Simulation summary

- NbMo<sub>3</sub> (Immm): GGA-PBEsol density of states within about 0.2 eV of the Fermi energy 0.503 states/eV per atom, average electron speed at the Fermi level 7.149 10⁵ m/s, Hill-averaged shear modulus G<sub>H</sub> 111.4 GPa, modulus of elasticity (Hill average) 291.9 GPa, Drude plasma energy ħω_p averaged over directions 7.706 eV, orientation-averaged ρλ product 7.402 10⁻¹⁶ Ω m²
- NiGa<sub>2</sub>Se<sub>4</sub> (P-42m): PBEsol+SOC density of states within about 0.2 eV of the Fermi energy 0.644 states/eV per atom, maximum local spin moment 0.875 μ_B, magnitude of the largest atomic orbital magnetic moment 0.093 μ_B
- HfSe (P-6m2): HSE density of states within about 0.2 eV of the Fermi energy 0.065 states/eV per atom
- Cr2Mn (Cmcm), +1.6% biaxial strain in the (010) plane: mBEEF density of states within about 0.2 eV of the Fermi energy 1.073 states/eV per atom
- ZrNiCuAl (F-43m), -0.75% biaxial strain in the (001) plane: TPSS density of states within about 0.2 eV of the Fermi energy 0.438 states/eV per atom, average electron speed at the Fermi level 3.707 10⁵ m/s, strain energy 0.965 meV per atom, mean in-plane normal stress in the tension-positive convention -1.229 GPa
- IrPtSi (F-43m): GGA-PBEsol density of states within about 0.2 eV of the Fermi energy 0.290 states/eV per atom, average electron speed at the Fermi level 10.72 10⁵ m/s, Hill-averaged shear modulus G<sub>H</sub> 98.53 GPa, modulus of elasticity (Hill average) 262.6 GPa, elastic modulus C<sub>11</sub> 484.4 GPa, elastic modulus C<sub>12</sub> 149.4 GPa
- HfPt<sub>2</sub>Si<sub>2</sub> (I4/mmm): HSE density of states within about 0.2 eV of the Fermi energy 0.391 states/eV per atom
- La<sub>2</sub>Co<sub>3</sub>Ge (R-3m), using the La<sub>2</sub>Rh<sub>3</sub>Ge cell parameters: vdW-DF-cx density of states within about 0.2 eV of the Fermi energy 0.905 states/eV per atom
- MoPt3 (P4/mmm): r²SCAN density of states within about 0.2 eV of the Fermi energy 0.762 states/eV per atom, average electron speed at the Fermi level 5.400 10⁵ m/s, Drude plasma energy ħω_p averaged over directions 7.086 eV, unscreened plasma energy in the basal plane 7.800 eV, intraband plasma energy for polarisation parallel to the c axis 5.382 eV, orientation-averaged ρλ product 6.478 10⁻¹⁶ Ω m²
- Sr2Au (Pnnm), +2.4% biaxial strain in the (010) plane, other dimensions held: OFR2 density of states within about 0.2 eV of the Fermi energy 0.621 states/eV per atom, strain energy 5.314 meV per atom, mean in-plane normal stress in the tension-positive convention 1.058 GPa
- VTa (P4/nmm), using the VW cell parameters: WC density of states within about 0.2 eV of the Fermi energy 1.409 states/eV per atom, average electron speed at the Fermi level 4.231 10⁵ m/s
- TiCu<sub>2</sub>Zn (Fm-3m): rSCAN density of states within about 0.2 eV of the Fermi energy 0.389 states/eV per atom, average electron speed at the Fermi level 4.716 10⁵ m/s